formula	system	functional	remark	C 1s BE (vs. E_vac of the adsorbate-free surface, one-point calibration to experiment) [eV]
α-cristobalite SiO2(101) with 4.9 single silanols per nm²	C atom (in C3H8AlO2; bonded to 3 H and C; one of 2 alike) of the adsorbed product of the step O-AlMe(OiPr)* + H2O → O-Al(OH)(OiPr)* + CH4 (earlier: AlMe2(OiPr) monomer binds at O-H and loses Me as CH4), coverage 0.61 per nm²	HSE06 ΔSCF on r2SCAN+rVV10 geometries	its lab check passed, but had no case like this; the product may have lower forms	290.08